Formula & Symmetry & System & Theory & Result \\
\hline
wurtzite gallium mononitride & P6₃mc & Fe-for-Ga substitution neighboring a N-site vacancy, charge +1, spin 5/2, about Cs symmetry, nucleus: Ga with 4 N at 1.94 to 1.97 Å, 3.18 Å from the atom with the most spin, mean of 2 alike & PBEsol on HSE06 geometries & ⁶⁹Ga quadrupolar coupling constant CQ 7.93 MHz; integrated spin magnetization in the atom's Voronoi volume 0.014 electrons \\
β-gallia & - & Mn-for-Ga substitution, charge +1, spin 3/2, on the Ga site with 6 O at a mean 2.00 Å, about Cs symmetry, nucleus: Ga with 4 O at 1.82 to 1.89 Å, 3.31 Å from the atom with the most spin & r2SCAN on HSE06 geometries & ⁶⁹Ga quadrupolar coupling constant CQ 16.6 MHz; integrated spin magnetization in the atom's Voronoi volume 0.003 electrons \\
indium gallium zinc oxide & P2/m & Sn-for-In substitution neighboring an In-site vacancy, Ga and Zn ordered in rows, charge -1, spin 1/2, on the In site with 6 O at a mean 2.19 Å and the In site with 6 O at a mean 2.19 Å, about C1 symmetry, nucleus: Ga with 5 O at 1.87 to 2.16 Å, 4.8 Å from the atom with the most spin & HSE06 & ⁶⁹Ga quadrupolar coupling constant CQ 8.41 MHz; η 0.68; integrated spin magnetization in the atom's Voronoi volume 0.000 electrons \\